Simulation summary

1. Ru(0001) with a quarter monolayer of atomic oxygen adsorbed at hcp hollows in a (2×2) arrangement, surface Ru atom (bonded to H, O and 9 Ru, and to N of the adsorbate; 0.9 Å below the adsorbate-free surface's top heavy atom) beside the adsorbed product of the step NH3 → NH2* + H* (NH3 dissociates at a bond to H), coverage 0.99 × 10¹⁴ cm⁻²: r2SCAN ΔSCF on r2SCAN+rVV10 geometries (remark: the product may have lower forms) core-level Ru 3d5/2 binding energy (from the Fermi level, calibrated to one measured line) 280.23 eV, core-level Ru 3d5/2 binding-energy shift (relative to the substrate's own line) 0.23 eV, initial-state part of the Ru 3d5/2 shift (relative to the substrate's own line) 0.27 eV, final-state (screening) part of the Ru 3d5/2 shift (relative to the substrate's own line) -0.04 eV